Calculated properties

A neutral Ca vacancy in Ca3Sc2Si3O12 [Ia-3d] (Ca-rich) was studied in r2SCAN, where its defect formation energy equals 10.71 eV.
V_{Bi}^× in BiSbTe3 [R3m] (under bismuth-rich conditions) was studied in r2SCAN+rVV10, where its defect formation energy equals 1.67 eV.
A neutral O vacancy in AgInW2O8 [P2/c] (site 4g at 0.37 0.4 0.45, O-rich) was studied in r2SCAN, where its defect formation energy equals 4.30 eV.
Within r2SCAN, V_{Ta}^× in lithiotantite (LiTa3O8) (lattice site 4e, (x, y, z) = (0.25, 0.74, 0.42), at the Ta-rich chemical potential) is found to have a defect formation energy of 14.42 eV.